an extra Y atom in H-free amorphous silicon oxycarbide with 9% C (charge state 0, ground-state site in each structural model, averaged over models) was studied in DFT-r2SCAN (remark: this method missed its lab check; the glass is a bond-switching model), where its distance from Y to its nearest neighbor equals 2.08 Å.

Within DFT-r2SCAN, an extra Y atom in hydrogenated amorphous silicon carbonitride (SiCN:H) with 21% H (charge +2, mean over cells' lowest sites) (remark: this method missed its lab check; the glass is a bond-switching model; the guest binds to a flaw of the glass in some cells; charge or spin leaves the guest in some cells) is found to have a distance from Y to its nearest neighbor of 2.13 Å.